First-principles data

Crystal, Space group, Theory, Remark, Mixing enthalpy with respect to R32 PbCO3 and R32 SrCO3 [meV atom⁻¹]
SrPb2C3O9, #5, HSE06 hybrid DFT, doubtful: the cell and its end members may not have kept one structure, -1.083